DFT results

| compound | space group | functional | remark | formation energy [eV per atom] | expt. |
|---|---|---|---|---|---|
| Sn₃HgSe₄ | #166 | r2SCAN | - | -0.34 | - |
| Na₂LiTe₃ | #63 | PBEsol | - | -0.68 | - |
| BiPb₂TaO₆ | #25 | PBEsol | - | -1.71 | - |
| MgZnAsF | P3m1 | PBE+D3(BJ)-ATM | - | -1.07 | - |
| Hf₂MoSi₆ | #139 | LDA | - | -0.48 | - |
| Li₂BiAsO₆ | #83 | r2SCAN | - | -1.24 | - |
| Eu₂CrMnSb₄ | #44 | r2SCAN | doubtful | -0.74 | - |
| Ga₅ScN₆ | #156 | PBEsol | doubtful: it includes the strain energy of another functional's geometry | -0.92 | - |
| La₃ScO₆ | #8 | PBE | doubtful: it includes the strain energy of another functional's geometry | -3.46 | - |
| zirconium orthosilicate (ZrSiO₄) | #26 | r2SCAN | doubtful: it includes the strain energy of another functional's geometry | -3.26 | ZrSiO4 (phase not stated): formation enthalpy -2033.4 kJ/mol (298 K) |
| CdAl | #166 | PET-MAD-S 1.6 (machine-learned potential) | - | 0.14 | - |
| LaScPb | I4/mmm | PBEsol | - | -0.52 | - |
| HfVN₂ | #187 | PET-MAD-S 1.6 (machine-learned potential) | - | -1.52 | - |
| GaAl5N3As3 | P3m1 | PBEsol | - | -0.52 | - |
| HfSiC₂ | #186 | PBEsol | - | -0.03 | - |
| CsSr₂AsCl₂ | #187 | PBEsol | - | -1.70 | - |